HSE06+BSE predicts that C8H14O6Se2 [P-1] has a lowest direct exciton binding energy of 2.899 eV, a lowest bright exciton energy of 3.679 eV and an index of refraction at 589 nm (excitons included) of 1.784.

HSE06+BSE predicts that cubic TaLaMgBaO6 [F-43m] (remark: doubtful) has a lowest direct exciton binding energy of 0.661 eV, a lowest bright exciton energy of 4.671 eV and an index of refraction at 589 nm (excitons included) of 2.208.

HSE06+BSE predicts that monoclinic Sr2YTaO6 (strontium yttrium tantalate) [P2_1/c] has a lowest direct exciton binding energy of 0.753 eV, a lowest bright exciton energy of 4.976 eV and an index of refraction at 589 nm (excitons included) of 2.114.

HSE06+BSE gives tetragonal CsHBr2 [I4/mcm] (+0.75% [110]/[001] shear strain) a lowest direct exciton binding energy of 0.842 eV and an index of refraction at 589 nm (excitons included) of 1.853.